First-principles data

We ran r²SCAN on a Zn atom (bonded to 4 O; 3.72 Å from the defect) at an O vacancy (charge 0; the missing O was bonded to 1 In, 1 Ga and 1 Zn; nearest metals Ga at 1.7 Å, Zn at 1.8 Å, In at 2.4 Å, Zn at 3.2 Å and In at 3.4 Å) in a-InGaZnO4 (remark: such values missed their lab check; a learned potential made the glass) and found that its quadrupole coupling C_Q of ⁶⁷Zn is 17.6 MHz and its field-gradient asymmetry η is 0.87.